Calculated properties

SmRu2B2 (samarium ruthenium boride) (Fddd) | r2SCAN meta-GGA | n(Sm 5d) per atom summed over filled states 1.9 | mean energy of the filled samarium 5d states measured from the Fermi level -2.58 eV | n(Ru 4d) per atom summed over filled states 7.2 | mean energy of the filled ruthenium 4d states measured from the Fermi level -2.64 eV | n(B 2p) per atom summed over filled states 2.3 | mean energy of the filled boron 2p states measured from the Fermi level -3.22 eV
Ba2MnThSe5 (barium manganese thorium selenide) (Cmc21) | r²SCAN+rVV10 | n(Ba 5p) per atom summed over filled states 6.0 | Ba 5p-band center vs. VBM (occupied states) -12.44 eV | n(Mn 3d) per atom summed over filled states 5.3 | Mn 3d-band center vs. VBM (occupied states) -2.45 eV | n(Th 6d) per atom summed over filled states 2.3 | n(Th 5f) per atom summed over filled states 0.6
TiTa3Cr8 (P3m1) | r2SCAN meta-GGA | n(Ti 3d) per atom summed over filled states 2.8 | mean energy of the filled titanium 3d states measured from the Fermi level -1.78 eV | n(Ta 5d) per atom summed over filled states 3.9 | mean energy of the filled tantalum 5d states measured from the Fermi level -2.38 eV | n(Cr 3d) per atom summed over filled states 5.2 | mean energy of the filled chromium 3d states measured from the Fermi level -2.06 eV
Na2NpSbTe4 (P2/m) | r²SCAN+rVV10 | n(Te 5s) per atom summed over filled states 1.8 | Te 5s-band center vs. VBM (occupied states) -10.86 eV | n(Te 5p) per atom summed over filled states 4.6 | Te 5p-band center vs. VBM (occupied states) -2.31 eV
K2Tl2Se2S (C2/m) | r²SCAN+rVV10 | n(K 3p) per atom summed over filled states 6.0 | K 3p-band center vs. VBM (occupied states) -14.09 eV | n(Tl 6s) per atom summed over filled states 1.6 | Tl 6s-band center vs. VBM (occupied states) -5.48 eV | n(Tl 6p) per atom summed over filled states 1.3 | n(Se 4p) per atom summed over filled states 4.7
Ni2ZnGa2 intermetallic (P4/mbm) | r2SCAN meta-GGA | n(Ga 4p) per atom summed over filled states 2.6 | mean energy of the filled gallium 4p states measured from the Fermi level -4.34 eV
C28H32N6 (P-1) | r²SCAN+rVV10 | n(C 2p) per atom summed over filled states 2.8 | C 2p-band center vs. VBM (occupied states) -5.05 eV | n(H 1s) per atom summed over filled states 0.7 | H 1s-band center vs. VBM (occupied states) -5.57 eV | n(N 2p) per atom summed over filled states 3.5 | N 2p-band center vs. VBM (occupied states) -3.61 eV
RhIr2Sn4 (C2/m) | r2SCAN meta-GGA | n(Sn 5p) per atom summed over filled states 2.4 | mean energy of the filled tin 5p states measured from the Fermi level -3.26 eV
C12H11Cl2HgNOS (P-1) | r²SCAN+rVV10 | n(C 2p) per atom summed over filled states 2.8 | C 2p-band center vs. VBM (occupied states) -4.83 eV | n(O 2p) per atom summed over filled states 4.6 | O 2p-band center vs. VBM (occupied states) -2.75 eV | n(S 3p) per atom summed over filled states 3.8 | S 3p-band center vs. VBM (occupied states) -3.08 eV
Zr5Sn2Si2 (zirconium tin silicide) (Cmce) | r2SCAN meta-GGA | n(Si 3p) per atom summed over filled states 2.9 | mean energy of the filled silicon 3p states measured from the Fermi level -3.09 eV
Cu2(SeO3)2·H2O (P21/c) | r²SCAN+U | n(O 2p) per atom summed over filled states 5.0 | O 2p-band center vs. VBM (occupied states) -3.06 eV
Pd4SnSb (palladium tin antimonide) (Pnma) | r2SCAN meta-GGA | n(Sb 5s) per atom summed over filled states 1.6 | mean energy of the filled antimony 5s states measured from the Fermi level -10.35 eV | n(Sb 5p) per atom summed over filled states 3.3 | mean energy of the filled antimony 5p states measured from the Fermi level -4.69 eV
SrAgAl3 (I4mm) | r2SCAN meta-GGA | n(Ag 4d) per atom summed over filled states 9.8 | mean energy of the filled silver 4d states measured from the Fermi level -5.58 eV | n(Al 3p) per atom summed over filled states 2.4 | mean energy of the filled aluminum 3p states measured from the Fermi level -2.75 eV
C12H11Br2HgN9O (P-1) | r²SCAN+rVV10 | n(Hg 5d) per atom summed over filled states 9.9 | Hg 5d-band center vs. VBM (occupied states) -4.90 eV | n(C 2p) per atom summed over filled states 2.6 | C 2p-band center vs. VBM (occupied states) -4.62 eV | n(O 2p) per atom summed over filled states 5.0 | O 2p-band center vs. VBM (occupied states) -2.64 eV
Rb2InNpCl6 (rubidium indium neptunium chloride) (P21/c) | r²SCAN+U | n(Np 5f) per atom summed over filled states 4.2 | Np 5f-band center vs. VBM (occupied states) -0.39 eV | n(Cl 3p) per atom summed over filled states 5.5 | Cl 3p-band center vs. VBM (occupied states) -3.24 eV
La3Al4Ge2 (lanthanum aluminum germanide) (C2/m) | r2SCAN meta-GGA | n(Ge 4s) per atom summed over filled states 1.2 | mean energy of the filled germanium 4s states measured from the Fermi level -9.20 eV | n(Ge 4p) per atom summed over filled states 3.0 | mean energy of the filled germanium 4p states measured from the Fermi level -2.89 eV
C26H22CuN8O12 (P-1) | r²SCAN+rVV10 | n(N 2p) per atom summed over filled states 3.7 | N 2p-band center vs. VBM (occupied states) -5.95 eV | n(H 1s) per atom summed over filled states 0.6 | H 1s-band center vs. VBM (occupied states) -7.26 eV
Ti6SiBi2 (P-62m) | r2SCAN meta-GGA | n(Bi 6p) per atom summed over filled states 3.8 | mean energy of the filled bismuth 6p states measured from the Fermi level -3.83 eV
P3SZr2 (P4mm) | r2SCAN meta-GGA | n(Zr 4d) per atom summed over filled states 3.0 | n(P 3p) per atom summed over filled states 3.5 | mean energy of the filled phosphorus 3p states measured from the Fermi level -4.01 eV | n(S 3p) per atom summed over filled states 4.6 | mean energy of the filled sulfur 3p states measured from the Fermi level -4.68 eV
Ti2NbGe (titanium niobium germanide) (P4/mmm) | r2SCAN meta-GGA | n(Ge 4p) per atom summed over filled states 3.2 | mean energy of the filled germanium 4p states measured from the Fermi level -3.22 eV
Ba2Au6GaSi (barium gold gallium silicide) (Fm-3m) | r2SCAN meta-GGA | n(Ba 5p) per atom summed over filled states 6.0 | mean energy of the filled barium 5p states measured from the Fermi level -14.17 eV | n(Au 5d) per atom summed over filled states 9.8 | mean energy of the filled gold 5d states measured from the Fermi level -4.66 eV | n(Ga 4s) per atom summed over filled states 1.3 | mean energy of the filled gallium 4s states measured from the Fermi level -7.40 eV
ordered Hf0.5Ti0.5S3 (Pm) | r²SCAN+rVV10 | n(Hf 5d) per atom summed over filled states 2.8 | n(Ti 3d) per atom summed over filled states 2.7 | Ti 3d-band center vs. VBM (occupied states) -2.46 eV | n(S 3p) per atom summed over filled states 4.4 | S 3p-band center vs. VBM (occupied states) -3.14 eV
HfFeNi4 (F-43m) | r2SCAN meta-GGA | n(Hf 5d) per atom summed over filled states 3.3 | mean energy of the filled hafnium 5d states measured from the Fermi level -2.99 eV | n(Fe 3d) per atom summed over filled states 6.5 | mean energy of the filled iron 3d states measured from the Fermi level -3.56 eV | n(Ni 3d) per atom summed over filled states 8.8 | mean energy of the filled nickel 3d states measured from the Fermi level -2.33 eV
C11H10CrO3 (P21/m) | r²SCAN+rVV10 | n(O 2p) per atom summed over filled states 4.5 | O 2p-band center vs. VBM (occupied states) -6.00 eV